Task: estimate the rev-vdW-DF2 result for the overall reaction IrH(PF₃)₄(g) + (1/4)HCHO(g) → Ir(s) + 4PF₃(g) + (1/4)CH₄(g) + (1/4)H₂O(g) (remark: this method missed its lab check, putting depositions too far uphill).
Answer: electronic reaction energy 1.42 eV, reaction free energy with each gas at 1 bar (200 °C) -1.23 eV, reaction free energy with each gas at 1 bar (300 °C) -1.74 eV and reaction free energy with each gas at 1 bar (400 °C) -2.24 eV

Task: estimate the PBE0-D3(BJ)/SMD//B3LYP-D4 result for the aqueous cleavage of the Zn-O bond of Zn(OH)(H2O)2-OSn(OH)3 (a cluster model of an oxide of In, Ga, Zn or Sn, such as IGZO or ITO) by F⁻ (3 extra explicit H2O, [etchant] = 1 M, incoming ligand coordinates to the metal first) (remark: this method missed its lab check; the change with temperature is unreliable; the metal has fewer neighbors than in many solids, so may react far more easily than its film; the metal may hold too few waters; ωB97M-V's barriers on metals are below measured ones; forms with a further bridge, which can be much lower, were left out).
Answer: log10 of the Eyring rate per bond in s⁻¹ (80 °C, 1 mol/L of etchant) 7.5

Q: What does r2SCAN give for Mn substituting for Si at the (112)[1-10] symmetric tilt grain boundary in C11b MoSi2 (1.22 solute atoms per nm²) (remark: not checked against measurements)?
A: The segregation energy from the same sort of site in bulk MoSi2 (negative if bound) (most stable site) is -0.67 eV.

Task: estimate the HISS result for a Zn antisite on the In site (Zn_In) in InGaZnO₄ (space group P2/m) (with an ordered cation distribution, In sublattice site surrounded by 6 O at 2.19 Å on average, net spin moment 1 μB when the charge is 0 and 0 μB when it is -1, in a metastable geometry when it is -1) (remark: the carrier changes its orbital on the way; such barriers missed their lab check, and real ones can be far lower).
Answer: classical capture barrier from the configuration-coordinate curves (electron capture at charge 0) 0.53 eV, Marcus capture barrier (electron capture at charge 0) 0.76 eV and Marcus capture barrier (hole capture at charge -1) 0.01 eV

Q: What does PBEsol give for randomly placed B atoms on Si sites in NiSi2 (space group Fm-3m) (2.9 per 100 lattice sites, or 4% of the Si sites)?
A: The shortest distance from B to the nearest B is 2.72 Å, the shortest distance from B to the nearest Ni is 2.17 Å, the shortest distance from B to the nearest Si is 2.50 Å, the shortest distance from Ni to the nearest Ni is 3.27 Å, the shortest distance from Ni to the nearest Si is 2.22 Å and the shortest distance from Si to the nearest Si is 2.59 Å.

Task: estimate the RPBE//rev-vdW-DF2 result for CCN adsorbed on Al/Ir-terminated IrAl(110) (remark: the same calculation in rev-vdW-DF2 missed its lab check).
Answer: formation energy (against CH4(g), NH3(g) and H2(g)) 5.18 eV

Q: What does r²SCAN+rVV10 give for a surface Zr atom (bonded to 6 O, and to Cl of the adsorbate; 1.3 Å below the adsorbate-free surface's top heavy atom) beside reacted HCl (split into Cl (on Zr) and H (on O)) on bare monoclinic ZrO2(-111) (coverage 0.75 per nm²) (remark: other products may be lower)?
A: The shortest bond length Zr-O is 2.05 Å, the longest bond length Zr-O is 2.25 Å and the bond length Zr-Cl (to the adsorbate) is 2.59 Å.

Task: estimate the optB88-vdW//rev-vdW-DF2 result for the step with initial state cyclo[C(C(CH₂)(CH₃))CHCHC(CH₃)CHCH]* and final state cyclo[C(C(CH)(CH₃))CHCHC(CH₃)CHCH]* + H* on Ru (101̄1) (remark: not checked against measurements).
Answer: reaction energy (each species adsorbed separately) -0.15 eV

Q: What does r²SCAN with a full core hole give for an O atom (neighbours Zn at 1.93 Å (which has 4 O), Zn at 1.98 Å (4 O), Zn at 2.00 Å (4 O), In at 2.11 Å (5 O); 2.29 Å from the defect) at an O vacancy (charge +2; the missing O was bonded to 1 Ga and 3 Zn; nearest metals Ga at 1.8 Å, Zn at 2.0 Å, Zn at 2.2 Å, Zn at 2.7 Å and In at 3.6 Å) in In-Ga-Zn oxide (amorphous, 2:1:2 metal atomic ratio) (broadened by 1 eV, energy scale aligned to the experimental peak of ZnO) (remark: not checked against measurements; a learned potential made the glass)?
A: The peak cross-section of the O K-edge absorption (1st of 2 peaks) is 0.72 Mb and the peak cross-section of the O K-edge absorption (2nd of 2 peaks) is 1.42 Mb.

Q: What does rev-vdW-DF2//r²SCAN+rVV10 give for the reaction Si3H8 → SiH2(SiH3)* + SiH3* (opening one of the surface's Si-O bonds) on dried a-SiO₂ with strained, exposed Si sites and 1.4 free OH/nm² (1.45 nm² supercell) (remark: not checked against measurements; one patch of a glass that a learned potential made; the slab has a lower form)?
A: The reaction energy (from the separated reactants to the adsorbed products) is -1.23 eV.

Task: estimate the harmonic transition-state theory on rev-vdW-DF2 result for O loss from adsorbed MoO(OH)Cl₂ to give Mo(OH)Cl₂* and O* on β-Mo₂N(001) with Mo/N termination (remark: this method missed its lab check on barriers; the program warned about an electronic state).
Answer: log10 of the forward rate constant in s⁻¹ (200 °C) -4.0, log10 of the forward rate constant in s⁻¹ (300 °C) -0.9, log10 of the forward rate constant in s⁻¹ (400 °C) 1.3 and log10 of the backward rate constant in s⁻¹ (300 °C, per site at unit coverages) 7.5

Task: estimate the r²SCAN ΔSCF on r²SCAN+rVV10 geometries result for a surface Ru atom (bonded to 6 Al and 4 Ru, and to Si and Br of the adsorbate; 0.2 Å above the adsorbate-free surface's top heavy atom) beside reacted SiBr4 (split into BrSi (on Ru), 2 × Br (on Al and Ru) and Br (on Ru)) on pristine RuAl(110) (adsorbate coverage of 1.00 per nm²) (remark: its lab check passed, but had no case like this; its calibration, in a metal, may not carry over; other products may be lower).
Answer: core-level Ru 3d5/2 binding energy (from the Fermi level, calibrated to one measured line) 279.07 eV

Q: What does HSE06 give for oxygen vacancy with incorporated sulfur near the interface of amorphous SiO₂ on amorphous InGaZnO₄, model 2 (0.4 Å into the a-SiO₂ from interface 1) (remark: one site in one model; shallow levels aren't counted; includes a wider rearrangement of the stack)?
A: The stable charge with the Fermi level at the VBM of amorphous InGaZnO4 is 3 e and the stable charge with the Fermi level at the CBM of amorphous InGaZnO4 is 0.00 e.

Task: estimate the HISS result for Mn incorporated on the Hf sublattice (Mn_Hf) in baddeleyite-type HfO₂ (N↑ − N↓ equivalent to 5 μB at q = +2 and 4 μB at q = +1) (remark: the spin is unsure; the host also self-traps holes; such barriers missed their lab check, and real ones can be far lower).
Answer: classical capture barrier from the configuration-coordinate curves (hole capture at charge +1) 0.04 eV and Marcus capture barrier (hole capture at charge +1) 0.04 eV

Task: estimate the HSE06 on r²SCAN geometries result for an O atom (bonded to 2 In, 1 Ga and 1 Zn; 3.75 Å from the defect) at interstitial H (charge +1; as a hydroxyl; nearest metals Ga at 2.4 Å, In at 2.6 Å, In at 2.6 Å, Zn at 2.7 Å and Zn at 2.9 Å) in In-Ga-Zn oxide (amorphous, 1:3:6 metal atomic ratio) (remark: such values missed their lab check; a learned potential made the glass).
Answer: quadrupole coupling C_Q of ¹⁷O 5.62 MHz

Q: What does r2SCAN give for Cl on Ge's site in diamond-cubic Ge (space group Fd-3m)?
A: The distance from the Cl atom to its nearest neighbour, Ge (charge +1) is 2.52 Å, the displacement of the Cl atom from the lattice site (charge +1) is 0.52 Å, the distance from the Cl atom to its nearest neighbour, Ge (charge 0) is 2.55 Å, the displacement of the Cl atom from the lattice site (charge 0) is 0.98 Å, the distance from the Cl atom to its nearest neighbour, Ge (charge -1) is 2.39 Å and the displacement of the Cl atom from the lattice site (charge -1) is 1.44 Å.

Q: What does scalar-relativistic r²SCAN give for a two-atom system of uncharged He and Y in free space (collision: head-on, energy: CM frame, electronic state: lowest found) (remark: not checked against measurements)?
A: The distance of closest approach (at 1 eV) is 1.817 Å, the distance of closest approach (at 3 eV) is 1.523 Å, the distance of closest approach (at 10 eV) is 1.221 Å, the distance of closest approach (at 30 eV) is 0.933 Å, the distance of closest approach (at 100 eV) is 0.645 Å and the distance of closest approach (at 300 eV) is 0.4389 Å.

Q: What does optB88-vdW//rev-vdW-DF2 give for the reaction Mo(acac)3(g) + 15/4 CH3OH(g) → Mo(s) + 39/4 CO(g) + 9 CH4(g) (acac: acetylacetonate) (remark: this method missed its lab check, putting depositions too far uphill)?
A: The electronic reaction energy is 6.50 eV, the reaction free energy with each gas at 1 bar (200 °C) is -4.58 eV, the reaction free energy with each gas at 1 bar (300 °C) is -6.62 eV and the reaction free energy with each gas at 1 bar (400 °C) is -8.63 eV.

Task: estimate the PBE0-D3(BJ)//ωB97X-D3(BJ) result for the ZrH₃⁻ + SH channel of dissociative attachment to ZrH₃(SH) in the gas phase (remark: not checked against measurements; a ground state's spin is unsure).
Answer: thermochemical threshold energy at 0 K 3.21 eV

Task: estimate the HSE06 on r²SCAN geometries result for the I1-type BSF on (0001) in ZnO (space group P6₃mc) (3% compressive strain normal to the plane, including the work done against the constant normal stress, periodic repeat of 48 Å) (remark: not checked against measurements).
Answer: theoretical band gap narrowing 0.038 eV, valence band edge relative to the perfect crystal's 0.021 eV, conduction band edge relative to the perfect crystal's -0.017 eV and theoretical band gap without the fault 2.648 eV

Q: What does HSE06+rVV10 on r²SCAN+rVV10 geometries give for one V adatom on free-standing monolayer h-BN with a four-atom hole (one N and its three neighbours) whose 6 rim atoms each carry one H (initial adsorption site, periodic layer of 74 atoms per supercell)?
A: The highest filled level relative to the vacuum (on the atom's side) is -3.83 eV and the lowest empty level relative to the vacuum (on the atom's side) is -1.72 eV.

Q: What does ωB97X-D3(BJ) give for the gas-phase oxidative addition Ru(chd)(CO)2 + HI → RuH(chd)I(CO)2 (chd: 1,3-cyclohexadiene) (remark: a species has a lower, rearranged form; the path may end in a higher isomer of the product)?
A: The reaction entropy at 298 K and 1 bar is -162.9 J/(mol K) and the zero-point contribution to the reaction enthalpy is 12.7 kJ/mol.

Task: estimate the r2SCAN result for O_i defect in amorphous In-Ga-Zn oxide, cation ratio In:Ga:Zn = 2:1:3 (charge -2, as an oxide ion, with O bonded to In at 2.07 Å, In at 2.08 Å, In at 2.21 Å) (remark: a learned potential made the glass).
Answer: highest harmonic wavenumber of the defect's atoms, with the host held 627 cm-1 and Bader charge of that O -1.29 e

Task: estimate the r²SCAN+rVV10 result for h-BN-like GaN with 41.7% Sc substitution on the cation sublattice, layers constrained to be planar (wz (0001) in-plane lattice, ε_∥ = -3%, 1 SQS, Ga₂₈Sc₂₀N₄₈).
Answer: mean Bader charge of Ga 1.65 e, mean Bader charge of Sc 1.87 e and mean Bader charge of N -1.74 e

Task: estimate the r2SCAN result for Hf₀.₅Zr₀.₅O₂ in the tetragonal P42/nmc phase (Hf₁₆Zr₁₆O₆₄ SQS supercell, one configuration, matched to the polar phase's (111) plane at -2% biaxial strain, own lowest-energy orientation) (remark: not checked against measurements; the tetragonal cell is distorted, and is tetragonal only on average).
Answer: shortest edge of the pseudocubic cell 5.127 Å, middle edge of the pseudocubic cell 5.130 Å and longest edge of the pseudocubic cell 5.292 Å

Task: estimate the LAK result for epsilon-Cu₃Sn (space group Pmmn) (structure optimized with r2SCAN, axes chosen so that b > c > a).
Answer: mean Fermi velocity 11.1 ×10⁵ m/s

Q: What does rev-vdW-DF2 give for I elimination from cyclo[CH(SiI₂)CHCHCHCH]* to give cyclo[CH(SiI)CHCHCHCH]* + I* on the Si-terminated (011) face of RhSi in the MnP structure (b < a < c)?
A: The I-Si distance in the transition state (breaking bond) is 3.87 Å, the magnitude of the transition state's imaginary frequency (rigid slab) is 17 cm-1, the net Bader charge on the adsorbate in the transition state is -1.00 e and the zero-point correction to the forward barrier is -0.01 eV.

Q: What does ωB97M-V//ωB97X-D3(BJ) give for the gas-phase dissociative ionization e⁻ + MoO2(Me-amd)2 → MoO(Me-amd)2⁺ + O + 2 e⁻ (Me-amd: N,N'-dimethylacetamidinato) (remark: not checked against measurements)?
A: The thermochemical threshold energy at 0 K is 10.55 eV.

Task: estimate the HSE06 result for tetragonal YC2 (space group I4/mmm) (remark: not checked against measurements).
Answer: Fermi surface area summed over both spins 28.5 Å⁻², mean Fermi velocity 11.7 ×10⁵ m/s and density of states at the Fermi level 0.222 states/(eV atom)

Q: What does PBEsol give for 2-atom Co cluster on CH₃-covered Si(111) with full coverage of one CH₃ on each top-layer Si atom (most stable cluster geometry obtained, surface reaction not included) (remark: the same calculation in r2SCAN+rVV10 missed its lab check; an atom lies within the surface; may include a change of the surface itself; a much lower form may have been missed; the flat form isn't level)?
A: The binding energy per atom against isolated adatoms (positive if bound) is 0.28 eV and the energy to detach one atom as an isolated adatom is 0.56 eV.

Q: What does HSE06 on r²SCAN geometries give for an In atom (neighbours O at 2.01, 2.08, 2.10, 2.10 and 2.24 Å; nearest metal Ga at 3.00 Å; 3.69 Å from the defect) at an O vacancy (charge +1; the missing O was bonded to 2 Ga; nearest metals Ga at 1.9 Å, Ga at 2.4 Å, Zn at 2.7 Å, Ga at 2.9 Å and Zn at 3.0 Å) in In-Ga-Zn oxide (amorphous, 1:4:1 metal atomic ratio) (remark: a learned potential made the glass; this form is never the stable one in HSE06)?
A: The net s spin on the atom (in its PAW sphere) is 0.002 electrons, the net p spin on the atom (in its PAW sphere) is 0.000 electrons and the net d spin on the atom (in its PAW sphere) is 0.000 electrons.

Task: estimate the r2SCAN result for Mg diffusion via vacancies in TiSi₂ (space group Fddd) (Si-site substitutional–vacancy pair, vacancy also on the Si site, a shortest and c longest axis) (remark: not checked against measurements; activation energies built on it missed their lab check).
Answer: migration barrier (in all three dimensions) 1.11 eV and top of the highest hop in which the guest moves (above the lowest guest-vacancy pair) 0.30 eV